First-principles data

Q: What does ωB97M-V/SMD//B3LYP-D4 give for the third TS in the aqueous-phase Sc-O bond cleavage of ScF2(H2O)-OSc(OH)2(H2O) (a cluster model of Sc2O3) by H2O2 without breaking its O-O bond (3 further explicit waters, etchant at 1 mol/L, a path on which the metal first binds the new group; at this point: H transfer)?
A: The Wiberg bond index (WBI) for the Sc-O bond to the departing group is 0.46, the central Sc atomic charge (IAO) is 1.42 e and the IAO partial charge of the leaving oxygen atom is -0.82 e.